Computed values

aqueous [ReO2(C6H6O7)(OH)(H2O)] (octahedral, singlet, ligand bound by 1 alcohol O and 1 carboxyl O, protonated at carboxyl O ×2; ligand, in any protonation state: citrate) was studied in B3LYP-D4/C-PCM with 12 explicit outer waters (remark: a species may have a lower form), where its number of solute–outer water hydrogen bonds with the solute as acceptor equals 4.
Within HSE, a Ge_Cd center in CdTe (cadmium telluride) (ground-state structure at each charge state q) (remark: not checked against measurements) is found to have a formation energy relative to the unstrained crystal at -1.5% hydrostatic volume strain, defect charge 0 of 27 meV, a formation energy relative to the unstrained crystal at +1.5% hydrostatic volume strain, defect charge 0 of -26 meV, a formation energy at -2% (001) biaxial strain relative to the unstrained crystal, q = 0 of 16 meV, a formation energy at +2% (001) biaxial strain relative to the unstrained crystal, q = 0 of -32 meV, a change in defect formation energy at -1% strain under uniaxial stress along [110], charge state 0 of 3 meV and a change in defect formation energy at +1% strain under uniaxial stress along [110], charge state 0 of -10 meV.
Within rev-vdW-DF2, monolayer CdCl2 on monolayer HfSe2 (parallel, AbC AbC stacking) (stacking sequence read from the bottom up, capital letters denote anions, lattice-matched by strain) (remark: not checked against measurements) is found to have a Δφ (electrostatic potential in vacuum, above minus below) of 55.4 mV, an interlayer C-mode frequency (rigid-layer approximation) of 15.2 cm^-1 and a LB mode frequency (rigid-layer approximation) of 29.3 cm^-1.
The etch step (*Ge)GeH2Cl + HF(g) → *GeH + GeH2ClF(g) (HF breaking the last Ge-Ge back bond) on Ge(111) with a monolayer of H (one on each outermost Ge atom) (1.25 nm² supercell) was studied in HSE06-D3(BJ)//r2SCAN+rVV10 with a ωB97M-V cluster correction (remark: not checked against measurements), where its adsorption energy of the pre-reaction complex (negative if exothermic) equals -0.27 eV, its reaction energy from separated reactants to separated products equals 0.18 eV, its reaction energy ΔEr (free reactants to adsorbed products, desorption excluded) equals -0.07 eV and its desorption energy E_des of the volatile product equals 0.24 eV.
Vacancy-assisted K migration in intermetallic Ru2Al3 (space group I4/mmm, no. 139) (substitutional on the Al site, paired with V_Al) was studied in optB86b-vdW on r2SCAN geometries (remark: the same calculation in r2SCAN missed its lab check; an upper bound), where its activation energy for diffusion with a frozen-in vacancy concentration equals 0.90 eV.
Within HSE06+D3(BJ), a V_O–2H complex near the a-Al2O3/monolayer MoS2 interface (1.5 angstroms inside the Al2O3 (amorphous) from interface 1) (remark: one site in one model; the passivant doesn't stay bonded at the defect; includes a wider rearrangement of the stack; an unsure charge correction; this method missed its lab check) is found to have a defect level (+4/+2) above the valence band edge of monolayer MoS2 of 1.75 eV.
Within HSE, an Ag_i center in ordered Hf0.5Zr0.5O2 (space group Cmmm, no. 65) (remark: a lower state may be missing; the carriers may be the host's own; this method missed its lab check on levels) is found to have a zero-phonon line for electron capture in charge state +2 of 3.85 eV, a relaxation energy E_rel (electron capture, initial charge +2) of 1.24 eV, a mean phonon energy ħω for electron capture at q = +2 of 63 meV, a classical barrier height Eb for radiationless electron capture at defect charge +2 of 1.38 eV, a peak photon energy emitted if electron capture by the +2 charge state is radiative of 2.61 eV and an emission FWHM at 300 K for electron capture in charge state +2 of 0.72 eV.
Within PBEsol on HSE06 geometries, the Fe_Ga–Sn_Ga pair in GaN (gallium(III) nitride) (charge 0, spin 2, about Cs symmetry, nucleus: Sn with 4 N at 2.00 to 2.07 Å, part of the defect, 3.25 Å from the atom with the most spin) (remark: the isotropic part lacks core polarization) is found to have a ¹¹⁹Sn isotropic hyperfine parameter of 65.0 MHz and an axial component b of the tin-119 hyperfine tensor (A∥ = A_iso + 2b) of -1.00 MHz.
The etch step (*N)SiF3 + H2O(g) → *NH + SiF3(OH)(g) (H2O breaking the last Si-N back bond; once the site has reacted with 2 HF; the site also has a dative bond to *NH2) on β-Si3N4(10-10) surface with 4.5 NH2 groups and 4.5 NH groups per nm² (1.32 nm² supercell) was studied in rev-vdW-DF2//r2SCAN+rVV10 (remark: r2SCAN+rVV10 missed its lab check on barriers; a higher saddle may lie on the way), where its activation energy Ea with respect to the adsorbed reactant state equals 0.77 eV and its relative TS energy (separated reactants = 0) equals 0.15 eV.
Within HSE06 ΔSCF on r2SCAN+rVV10 geometries, a Cl atom (bonded to 3 F, and to N of the surface) of intact adsorbed ClF3 on Si(100)-(2×1), with one NH2 and one H on each dimer, and every NH2 on the same side of the row (coverage 0.85 per nm²) (remark: at best metastable, as a reacted form is lower; less sure, as electrons probably drifted into a level that the hole pulls down) is found to have a Cl 2p3/2 binding energy (referenced to the vacuum level of the adsorbate-free surface, calibrated to one measured line) of 207.41 eV.
the reaction SiH3CH3* → CH3* + SiH3* on Si-terminated tetragonal WSi2(112) precovered with 4.8 CH3 per nm² (1.24 nm² surface supercell) was studied in rev-vdW-DF2 (remark: the surface itself rearranges; the layer rearranges into a higher form than its reference, and a lower one may exist; DFT didn't follow the whole path; further bonds break past the saddle), where its r(C···Si) of the scissile bond in the transition structure equals 2.25 Å, its modulus of the imaginary harmonic frequency of the transition structure on a rigid slab equals 231 cm^-1, its Q_ads^TS (Bader, net) equals -0.60 e and its ZPE correction to Ea,fwd equals -0.08 eV.
Within HSE, Pt on Ga's site in zinc-blende GaAs (space group F-43m) (charge 0, spin 3/2, about Td symmetry, nucleus: As with 4 Ga at 2.45 to 2.46 Å, 6.18 Å from the atom with the most spin, mean of 12 alike) (remark: the ground state is unsure; the isotropic part lacks core polarization; in a test radical the isotropic part was over 25% off the all-electron value) is found to have a ⁷⁵As isotropic hyperfine coupling constant a_iso of 14.4 MHz and a b(⁷⁵As) (anisotropic hf term, A∥ = a + 2b) of 3.73 MHz.
Nb_6/TiC(100) (clean surface) (putative global minimum, unreacted with the surface) was studied in r2SCAN+rVV10 (remark: this method missed its lab check), where its energy released per atom when isolated adatoms aggregate into the cluster (positive if exothermic) equals 1.11 eV, its single-atom removal energy, referenced to an isolated adatom on the surface equals 1.80 eV, its excess energy per atom relative to the bulk metal equals 1.11 eV, its Eb = (E_slab + n E_atom − E_cluster/slab)/n equals 5.65 eV and its energy required to break up into separate 4- and 2-atom clusters on the surface equals 1.84 eV.
A Zn_Ti center in antiferrodistortive strontium titanium oxide (charge -1, spin 1/2, about C1 symmetry, nucleus: O with 1 Ti at 1.96 Å, 1 Zn at 2.15 Å and 3 Sr at 2.51 to 3.01 Å, with the most spin) was studied in PBEsol on HSE06 geometries (remark: this charge is never the stable one; some of the distortion may be the host's own), where its a_iso(¹⁷O) equals -18.5 MHz, its ¹⁷O anisotropic HFCC A_aniso (A∥ = A_iso + 2A_aniso) equals -59.9 MHz, its ¹⁷O quadrupole coupling constant equals -7.35 MHz and its Voronoi spin population of the atom equals 0.394 electrons.
an unsaturated bond on a Ga atom bonded to three N atoms, close to the interface of Si3N4 on the polar faces of Al0.25Ga0.75N (0.6 Å into the Al0.25Ga0.75N from interface 1, the metal face, (0001), of Al0.25Ga0.75N against Si3N4, total charge 0, reaction: Ga• + H2 → Ga-H + H) was studied in LC-ωPBE (remark: one path at one site in one model; an end point may not be fully relaxed; not checked against measurements), where its E(separated products) − E(separated reactants) equals 0.89 eV.
RP-phase Sr5Ti4O13 co-doped with 1 La and 1 Na at the Sr site per 2 f.u. (lowest-energy ordering found, stress-free, space group P1, RP reference cell with a ≤ b) was studied in GGA-PBEsol (remark: the same calculation in r2SCAN+rVV10 missed its lab check; functionals disagree on whether it's polar; the cell is polar, so this may be a frozen ferroelectric's response; its symmetry isn't settled), where its soft-mode frequency (E ∥ a) equals 20 cm^-1, its soft-mode frequency along the b axis equals 20 cm^-1, its soft TO mode frequency for E ∥ c equals 339 cm^-1, its proportion of the ionic dielectric response along a arising from the soft phonon equals 0.64, its soft-mode dielectric strength normalised to the sum over all polar phonons (E ∥ b) equals 0.19 and its Δε_soft/ε_ion along c equals 0.40.
Within r²SCAN, the B_Mg–Sc_Mg pair in MgO (magnesia) (charge 0, atom: O with 1 B at 1.50 Å and 4 Mg at 2.08 to 2.33 Å, 1.5 Å from the defect) is found to have a ground-state q_Bader(O) of -1.68 e and a change in O Bader charge relative to the perfect crystal of -0.01 e.
Within ωB97M-V with measured sublimation enthalpies and rev-vdW-DF2's formation energy of the solid, the reaction Ti(N(CH3)2)3Cp(g) + SiCl4(g) → TiSi(s) + 4 C2H4(g) + 3 HCN(g) + 4 HCl(g) (remark: this method missed its lab check) is found to have a 298 K reaction enthalpy of 9.04 eV.
Within r2SCAN-D4/SMD//B3LYP-D4, the aqueous cleavage of the Si-B bond of SiH2(OH)-BH3⁻ (a cluster model of boron-doped silicon) by HF2⁻ with NH4⁺ (with 3 extra waters treated explicitly, 1 mol L⁻¹ preassembled etchant, direct pathway involving no adduct) (remark: this method missed its lab check) is found to have an activation free energy at 25 °C (largest rise from the reactants or any earlier minimum) of 74.5 kJ mol⁻¹ and a log10 of the reaction rate per bond in 1/s from the Eyring equation at 25 °C with the preassociated etchant complex at 1 M of -0.3.
the gas-phase reaction Mn(OAc)2 → Mn(OAc) + OAc was studied in a collision-limit estimate on ωB97M(2)//PBE0-D3(BJ) (remark: not checked against measurements), where its log10 of the upper-bound first-order rate constant (s⁻¹) in the high-pressure limit at 200 °C equals -32.7, its log10 of the upper-bound first-order rate constant (s⁻¹) in the high-pressure limit at 300 °C equals -23.7 and its log10 of the upper-bound first-order rate constant (s⁻¹) in the high-pressure limit at 400 °C equals -17.3.
Within RPBE//rev-vdW-DF2, CH3O* on Si/Ti-terminated Ti5Si3(0001) (1.44 nm² surface supercell) (remark: not checked against measurements) is found to have a mean formation energy per adsorbate at 6.9 per nm², referenced to CH4(g), H2O(g) and H2(g) of 0.35 eV, a mean formation energy per adsorbate at 8.3 per nm², referenced to CH4(g), H2O(g) and H2(g) of 0.54 eV and a mean formation energy per adsorbate at 9.0 per nm², referenced to CH4(g), H2O(g) and H2(g) of 0.76 eV.
An O atom (bonded to 4 Zn at 1.96 to 2.04 Å) (the higher in coupling of 2 such) in amorphous indium-zinc oxide (1:5 In:Zn) (defect-free quenched configuration #5) was studied in HSE06 on r2SCAN geometries (remark: such values missed their lab check; a learned potential made the glass), where its NQCC C_Q for ¹⁷O equals -2.62 MHz.
Within r2SCAN molecular dynamics, the recoil ejection of ZnF from the surface of wurtzite ZnO (10-10) slab, initially bare and then modified by exchanging O for 2 F (0.7 per nm²) (single trajectory, E_recoil = 8.314 eV, ZnF with its bridging ligands kicked collectively along the outward normal, 2 Zn–O + 1 Zn–F + 1 F–Zn bonds to the surface, Zn depth 1.36 Å below the top atom, cell area 1.34 nm², 0 K) is found to have a mag. moment on the ZnF (atomic spheres, 13.54 fs) of 0.00 μB, a mag. moment on the ZnF (atomic spheres, 24.92 fs) of 0.00 μB, a mag. moment on the ZnF (atomic spheres, 40.88 fs) of 0.00 μB, a mag. moment on the ZnF (atomic spheres, 62.09 fs) of 0.00 μB, a mag. moment on the ZnF (atomic spheres, 88.87 fs) of 0.21 μB and a mag. moment on the ZnF (atomic spheres, 124.86 fs) of 0.44 μB.
A surface Hf atom (bonded to 5 O, and to O of the adsorbate; 0.8 Å below the adsorbate-free surface's top heavy atom; one of 2 alike) beside intact adsorbed Si(OEt)4 on bare monoclinic HfO2(001) (coverage 0.95 per nm²) was studied in HSE06 ΔSCF on r2SCAN+rVV10 geometries (remark: its lab check passed, but had no case like this; the surface is metastable, as it has a lower form; partly dissociated, with a bond stretched by over 18%; its calibration, in a metal, may not carry over; at best metastable, as a reacted form is lower; less sure for a transition metal in a compound), where its Hf 4f7/2 binding energy (referenced to the vacuum level of the adsorbate-free surface, calibrated to one measured line) equals 22.14 eV.
Within DD-r2SCAN, an Au_In center in bixbyite indium sesquioxide (In sublattice position coordinated by 6 O atoms, mean separation 2.19 Å, total spin magnetization 1 μB (charge state +1), 0 μB (charge state 0), metastable state of the +1 defect) (remark: one charge is never the lowest (negative U)) is found to have an E(+/0) - E_VBM of 1.49 eV and a donor ionization energy (+/0) of 2.03 eV.
the gas-phase ion-pair formation e⁻ + ScCl2(OSiMe3) → ScCl(OSiMe3)⁺ (rearranged) + Cl⁻ + e⁻ was studied in B2GP-PLYP-D3(BJ)//ωB97X-D3(BJ) (remark: not checked against measurements), where its thermochemical threshold at 0 K equals 7.83 eV.
a near-interface Ga dangling bond (three N neighbours) with an extra O, Al2O3 on Al0.25Ga0.75N(0001) (d = 0.8 Å into Al0.25Ga0.75N, interface 1: Ga-polar Al0.25Ga0.75N(0001)/Al2O3) was studied in HSE (remark: one site in one model; the passivant also bonds to other atoms), where its net spin magnetic moment in charge state -1 equals 0.00 μB, its shortest bond distance from the O atom, to a neighbouring Ga, charge state -1 equals 1.831 Å and its q_IAO(O), charge state -1 equals -0.85 e.
a single Co adatom on V(110) was studied in GGA-PBEsol (remark: functionals disagree on its spin), where its nearest-neighbour distance to V at the saddle point for the most facile hop equals 2.14 Å, its perpendicular height at the transition state for the most favourable hop, referenced to the clean surface's highest atom equals 1.60 Å, its Bader charge at the saddle point for the most favorable hop equals -0.61 e and its Hirshfeld spin moment (absolute value) of the diffusing adatom at the top of the lowest hopping barrier equals 0.00 μB.
An interstitial vanadium atom in rutile stannic oxide (at the global minimum of its migration energy profile) was studied in r²SCAN (remark: the supercell may bias an open shell's anisotropy; not checked against measurements), where its lowest principal value of the defect elastic dipole, q = +3, Fermi energy at the valence-band maximum (expansion positive) equals 7.6 eV, its middle eigenvalue of the elastic dipole tensor, charge state +3, EF at the valence band maximum (positive for lattice expansion) equals 9.5 eV and its largest principal elastic dipole component, q = +3, Fermi level referenced to and set at the VBM (positive sign for lattice dilation) equals 19.1 eV.
Within r2SCAN+rVV10 + harmonic transition-state theory on rescaled r2SCAN geometries and vibrations, O migration by the interstitial mechanism in TaSi2 (space group P6222) (in the slowest direction, along [001]) (remark: not checked against measurements; reaching this path from the most stable site may cost more) is found to have a log₁₀ D (D in m²/s) at 100 °C of -16.0, a log₁₀ D (D in m²/s) at 400 °C of -11.9, a log₁₀ D (D in m²/s) at 800 °C of -9.9, a diffusion activation energy Q (from the slope of the Arrhenius plot at 400 °C) of 0.69 eV and a base-10 logarithm of the Arrhenius prefactor for diffusion in m²/s at 400 °C of -6.7.
Within harmonic transition-state theory on r2SCAN+rVV10//rev-vdW-DF2, the reaction Ni(CH2CHCH2)(Cp)* → Ni(CH2CHCH2)* + (Cp)* on Ni-terminated δ-Ni2Si(100) (axes b < a < c) precovered with 7.6 H per nm² (1.05 nm² surface supercell) (remark: the same calculation in rev-vdW-DF2 missed its lab check on clean surfaces' barriers; the layer rearranges into a higher form than its reference, and a lower one may exist; an adsorbate's ring lies on the surface, and has nearly left its metal; may be too fast, as any rise to the separated fragments isn't counted) is found to have a log10 kf(200 °C) in s⁻¹ of 11.9, a log10 kf(300 °C) in s⁻¹ of 12.2 and a log10 kf(400 °C) in s⁻¹ of 12.3.
a substrate-free ZrO2 film 6 cation layers thick, cut parallel to the (-111) plane of the monoclinic P21/c crystal (clean surfaces, 1 substitutional Y_Zr and 1 H interstitial in a 44 Å² lateral cell, dopants in the second cation layer) was studied in PBEsol on r2SCAN+rVV10 geometries (remark: the same calculation in r2SCAN+rVV10 missed its lab check), where its segregation energy relative to the middle of the film (negative = favorable) equals 0.017 eV per Y.